1. YGa3Al2(10-10) slab (#164), 3.9 Å film: DFT (r2SCAN) work function φ 4.37 eV
2. BaSi2 (P4332), (001) surface, 8.3 Å film: sX-LDA (remark: doubtful: the k-mesh, or the interpolation on it, may be too coarse) work function φ 3.27 eV
3. Fe2CoNi3(10-10) slab (#164), 4.3 Å film: DFT (r2SCAN) work function φ 4.56 eV
4. MgPtPdGe(110) slab (#216), 8.8 Å film: r²SCAN+rVV10 work function φ 4.35 eV
5. MnFe2Ge(110) slab (#225), 6.0 Å film: hybrid DFT (HSE06) (remark: doubtful) work function φ 4.46 eV
6. ScRhPtIn(100) slab (#119), 10.7 Å film: HSE12s work function φ 3.94 eV
7. NiAsS(010) slab (#29), 11.2 Å film: r²SCAN+rVV10 (remark: doubtful: a label or description may not fit the structure that was computed) work function φ 5.04 eV
8. HfNbCSn, thin film exposing the (10-10) face, about 8 Å thick, with Al for the outermost Sn: DFT (LDA) work function φ 3.97 eV
9. MgNi2P2(100) slab (#139), 7.6 Å film: DFT (LDA) work function φ 4.66 eV
10. Hf5C4N(010) slab (#71), 4.6 Å film: r²SCAN+SOC work function φ 2.73 eV
11. AlSb(010) slab (#8), 8.0 Å film: DFT (r2SCAN) work function φ 4.48 eV [experiment: AlSb (zincblende, F-43m): work function 4.86 eV]
12. Fe7Si(100) slab (#139), 3.9 Å film: hybrid DFT (HSE06) work function φ 4.65 eV
13. TaWS4 (Pmmn), sheet, 2 layers: rev-vdW-DF2 work function φ 6.06 eV
14. SrCuSn2(001) slab (#63), 4.5 Å film: DFT-PBEsol work function φ 3.80 eV
15. Cu2TiTe3 (#11), 2D sheet, 2 layers: rVV10 work function φ 4.51 eV
16. La5AgIn4(101) slab (#123), 10.9 Å film: DFT-PBEsol work function φ 3.56 eV
17. Ag3Al (C2/c), (001) surface, 4.7 Å film: DFT (LDA) work function φ 4.83 eV
18. MoReS4 (#7), 2D sheet, 1 layer: rev-vdW-DF2 work function φ 4.65 eV
19. CoCu (R-3m), (11-20) surface, 6.2 Å film: DFT-PBEsol work function φ 4.54 eV
20. Ca2Au6Sb(10-10) slab (#164), 5.5 Å film: DFT-PBEsol work function φ 3.91 eV
21. Ta3NbV(100) slab (#12), 13.2 Å film: DFT (LDA) work function φ 3.62 eV
22. Au5Zn2(001) slab (#15), 11.0 Å film: r²SCAN+SOC work function φ 4.78 eV
23. IrNi(001) slab (#141), 9.3 Å film: DFT-PBEsol work function φ 5.41 eV
24. Ta2CrS6 (#12), 2D sheet, 2 layers: rVV10 work function φ 5.44 eV
25. FeRhCoGa(110) slab (#216), 4.1 Å film: hybrid DFT (HSE06) work function φ 4.63 eV
26. tetragonal Heusler MnRh2Sb(100) slab, 4.1 Å film: hybrid DFT (HSE06) work function φ 4.28 eV
27. Fe5Co(11-20) slab (#164), 7.9 Å film: HSE12s work function φ 4.69 eV
28. Co2PdSi2 (P4/mbm), (100) surface, 13.2 Å film: vdW-DF-C09 work function φ 4.79 eV
29. SrZn, thin film exposing the (001) face, about 12 Å thick, with Cd for the outermost Zn: optB88-vdW work function φ 1.99 eV
30. Rh4NiIn5 (P4/mmm), (101) surface, 9.2 Å film: r²SCAN+rVV10 work function φ 4.05 eV
31. TiRuRhAl(110) slab (#216), 4.3 Å film: DFT-PBEsol work function φ 4.72 eV
32. In5As3Sb2(001) slab (#12), 13.1 Å film: SCAN+rVV10 work function φ 4.52 eV